DFT results

Compound & System & Method & Remark & ICOHP prior to modification, averaged over the intact Ir–Ir back bonds of a lifted surface Ir that ends up bound to 4 added O [eV] & Bond-averaged ICOHP of the back bonds to Ir left intact by the modification (modified surface, outwardly displaced surface Ir bound to 4 added O) [eV] \\
\hline
O-covered Ir(111) at a coverage of 11.8 O atoms/nm², starting from the clean surface & 0.76 nm² cell & r2SCAN+rVV10 & a rebuilt layer, which a real surface needn't reach; from a provisional projection & -1.57 & -0.71 \\